DFT results

formula; space group; case; functional; remark; result
AlN; -; Si(i); DFT-HSE06; "a lower state may be missing; the guest may have taken a host atom's site; this method missed its lab check"; highest thermodynamically stable charge state 4 e
As2Se3; C2/m; Zn(i); DFT-HSE06; "a further charge may be stable; a lower state may be missing; this method missed its lab check"; "highest thermodynamically stable charge state 2 e; lowest stable charge state 0.00 e"